First-principles data

- Nd2PtO4 in Cmmm, on the lattice of Nd2NiO4: DFT-HSE06 net magnetic moment 0.0 μB per atom
- LaCrTeO6 in P-31c, +2.25% uniaxial strain along [11-20]: DFT-HSE06 net magnetic moment 0.3 μB per atom